| formula | case | functional | remark | Zn 1s binding energy shift in the initial-state approximation, relative to the Zn mean in the pristine film [eV] | initial-state Zn 1s core-level binding energy shift relative to the same atom in the defect-free structure [eV] |
|---|---|---|---|---|---|
| a-InGaZnO (In:Ga:Zn = 1:3:6) | Zn atom (bonded to 4 O; 3.35 Å from the defect) at an O vacancy with one H 2.5 Å away (charge -1; as H on metal; the missing O was bonded to 1 Ga and 2 Zn; the metals nearest to the vacant site are Zn at 1.3 Å, Ga at 1.7 Å, Ga at 2.8 Å, Zn at 2.9 Å and Zn at 3.4 Å) | r²SCAN | not checked against measurements; a learned potential made the glass; metals trap two of the electrons, and in HSE06 such forms are almost never as stable as charge +1; without the cell's charged background, about 0.2 eV higher per unit of positive charge; with the core hole its sign may differ | -0.16 | -0.45 |
| amorphous In-Zn oxide (In:Zn = 1:5) | Zn atom (bonded to 4 O; 3.58 Å from the defect) at an O vacancy (charge +2; the missing O was bonded to 4 Zn; nearest metals Zn at 1.9 Å, Zn at 2.0 Å, Zn at 2.1 Å, Zn at 2.9 Å and Zn at 3.3 Å) | r²SCAN | not checked against measurements; a learned potential made the glass; without the cell's charged background, about 0.2 eV higher per unit of positive charge; with the core hole its sign may differ | 0.17 | -0.35 |
| amorphous GaZnO_x (Ga/Zn = 5/1) | Zn atom (bonded to 4 O; to 6 O without the defect; 2.51 Å from the defect) at an O vacancy (charge +2; the missing O was bonded to 2 Ga and 2 Zn; nearest metals Ga at 2.2 Å, Ga at 2.4 Å, Zn at 2.5 Å, Zn at 2.8 Å and Ga at 3.4 Å) | r²SCAN | not checked against measurements; a learned potential made the glass; without the cell's charged background, about 0.2 eV higher per unit of positive charge; with the core hole its sign may differ | 1.18 | 1.10 |
| amorphous GaZnO_x (Ga/Zn = 1/2) | Zn atom (bonded to 3 O and 1 H; to 4 O without the defect; 1.67 Å from the defect) at an O vacancy holding two H (charge +2; as one H on metal and a hydroxyl; the missing O was bonded to 1 Ga and 3 Zn; nearest metals Zn at 1.7 Å, Zn at 2.0 Å, Zn at 2.9 Å, Ga at 3.0 Å and Zn at 3.1 Å) | r²SCAN | not checked against measurements; a learned potential made the glass; includes a lasting rearrangement of the glass; without the cell's charged background, about 0.2 eV higher per unit of positive charge; with the core hole its sign may differ | 0.74 | 0.50 |